hydroxylated monoclinic HfO2(-111), with 2.3 terminal OH and 2.3 bridging OH per nm², reaction O-H* + MoO2Cl2 → O-MoO2Cl* + HCl at a full inhibitor layer of butanethiol (bound by BuSH + OH* → C4H9S* + H2O; 3.8 per nm²), 1.31 nm² cell, gas at 10 Pa
functional: transition-state theory on rev-vdW-DF2//r2SCAN+rVV10
remark: not checked against measurements; from a constrained structure, not a true saddle; the inhibitors move aside, over an unknown barrier; the products lie above the transition state; with estimated vibrations
log10 of the rate constant of the reaction from the adsorbed state in s⁻¹ (400 °C): 3.0